Q: What does one-shot HSE06 on r2SCAN+rVV10 orbitals and geometries give for an isolated slab with 8 metal-atom layers built from bulk ferroelectric Pca21 ZrO2 in the (101) orientation (polar axis [001], coverage of 1 H2O per 37 Å² on each face, with 1 H⁺ per 37 Å² shifted from the positive face to the negative face) (remark: not checked against measurements)?
A: The surface formation energy (mean of both faces, relative to the crystal and free H2O at 0 K) is 0.83 J/m^2, the relative energy ΔE taking the bulk m-phase (P21/c) and isolated H2O at 0 K as zero is 302.6 meV per cation, the energy of the parent bulk crystal relative to the bulk monoclinic (P21/c) phase is 62.4 meV per cation and the cumulative H2O adsorption energy per cell on the initially bare film (negative if energetically favoured) is -4.396 eV.